Simulation summary

Q: What does GFN1-xTB (tight binding) give for B$_4$P$_2$AsSb [Pmm2] (uniaxial strain ∥ [001]: +2%)?
A: The lowest optical phonon at the zone centre (negative if imaginary) is 113.7 cm⁻¹.

Task: estimate the SevenNet-l3i5+D3(BJ) (machine-learned potential) result for wurtzite cadmium telluride [P6$_3$mc] (+0.8% isotropic strain within the (0001) plane).
Answer: lowest optical phonon at the zone centre (negative if imaginary) 23.03 cm⁻¹